Calculated properties

Q: What does r²SCAN+rVV10 give for ordered Mg0.75Zn0.25Te (space group P-43m) (absolute temperature 300 K)?
A: The phononic part of the thermal conductivity is 11 W/m-K, the κL (isotopically pure) is 11 W/m-K, the lattice thermal conductivity at a grain size of 100 nm is 4.7 W/m-K, the thermal diffusivity due to phonons is 9.0 mm²/s, the isochoric heat capacity Cv is 1.22 MJ/(m³ K) and the heat-capacity-weighted anharmonic linewidth-to-frequency ratio in percent is 0.99.

Q: What does r2SCAN give for Sr6ZrO8 (space group Fm-3m) (absolute temperature 600 K)?
A: The phononic part of the thermal conductivity is 2.5 W/m-K, the κL (isotopically pure) is 2.5 W/m-K, the lattice thermal conductivity at a grain size of 100 nm is 1.9 W/m-K, the thermal diffusivity due to phonons is 1.1 mm²/s, the isochoric heat capacity Cv is 2.29 MJ/(m³ K) and the heat-capacity-weighted anharmonic linewidth-to-frequency ratio in percent is 6.6.

Q: What does r²SCAN+rVV10 give for BaAgAuGeS4 (space group C2) (at 300 K)?
A: The phononic part of the thermal conductivity is 0.94 W/m-K, the κL (isotopically pure) is 0.95 W/m-K, the lattice thermal conductivity at a grain size of 100 nm is 0.70 W/m-K, the thermal diffusivity due to phonons is 0.59 mm²/s, the isochoric heat capacity Cv is 1.59 MJ/(m³ K) and the heat-capacity-weighted anharmonic linewidth-to-frequency ratio in percent is 4.5.

Task: estimate the r²SCAN+rVV10 result for Ca2BrClF2 (space group P4mm) (absolute temperature 600 K).
Answer: κph ∥ a 2.2 W/m-K, phonon thermal conductivity along b 2.2 W/m-K and lattice thermal conductivity along the c axis 0.89 W/m-K

Q: What does r²SCAN+rVV10 give for ordered InSb0.5As0.5 (space group P-4m2) (absolute temperature 300 K)?
A: The phononic part of the thermal conductivity is 12 W/m-K, the κL (isotopically pure) is 12 W/m-K, the lattice thermal conductivity at a grain size of 100 nm is 5.0 W/m-K, the thermal diffusivity due to phonons is 9.8 mm²/s, the isochoric heat capacity Cv is 1.27 MJ/(m³ K) and the heat-capacity-weighted anharmonic linewidth-to-frequency ratio in percent is 1.1.

Q: What does r2SCAN give for zircon-type ScPO4 (absolute temperature 600 K)?
A: The phononic part of the thermal conductivity is 8.3 W/m-K, the κL (isotopically pure) is 8.3 W/m-K, the lattice thermal conductivity at a grain size of 100 nm is 6.9 W/m-K, the thermal diffusivity due to phonons is 2.4 mm²/s, the isochoric heat capacity Cv is 3.40 MJ/(m³ K) and the heat-capacity-weighted anharmonic linewidth-to-frequency ratio in percent is 2.4.

Q: What does r2SCAN give for Ca3PbH2 (space group Cmcm) (absolute temperature 600 K)?
A: The phononic part of the thermal conductivity is 1.1 W/m-K, the κL (isotopically pure) is 1.2 W/m-K, the lattice thermal conductivity at a grain size of 100 nm is 0.94 W/m-K, the thermal diffusivity due to phonons is 0.70 mm²/s, the isochoric heat capacity Cv is 1.63 MJ/(m³ K) and the heat-capacity-weighted anharmonic linewidth-to-frequency ratio in percent is 6.0.

Task: estimate the r2SCAN result for Sm2OS2 (space group P21/c) (at 600 K).
Answer: κph ∥ a 1.7 W/m-K, phonon thermal conductivity along b 2.1 W/m-K and lattice thermal conductivity along the c axis 1.8 W/m-K

Task: estimate the r²SCAN+U result for Fe2PdO5 (space group C2/c) (absolute temperature 600 K).
Answer: phononic part of the thermal conductivity 4.9 W/m-K, κL (isotopically pure) 4.9 W/m-K, lattice thermal conductivity at a grain size of 100 nm 3.8 W/m-K, thermal diffusivity due to phonons 1.4 mm²/s, isochoric heat capacity Cv 3.60 MJ/(m³ K) and heat-capacity-weighted anharmonic linewidth-to-frequency ratio in percent 3.4

Task: estimate the r2SCAN result for BaRhAsO6 (space group P312) (at 600 K).
Answer: κph ∥ a 4.1 W/m-K, phonon thermal conductivity along b 4.1 W/m-K and lattice thermal conductivity along the c axis 1.9 W/m-K

Q: What does r²SCAN+rVV10 give for AlTe (space group C2/m) (absolute temperature 600 K)?
A: The κph ∥ a is 0.96 W/m-K, the phonon thermal conductivity along b is 5.4 W/m-K and the lattice thermal conductivity along the c axis is 1.2 W/m-K.

Q: What does r²SCAN+rVV10 give for Ba2ZrTe2S2 (space group I4/mmm) (absolute temperature 300 K)?
A: The κph ∥ a is 3.7 W/m-K, the phonon thermal conductivity along b is 3.7 W/m-K and the lattice thermal conductivity along the c axis is 1.5 W/m-K.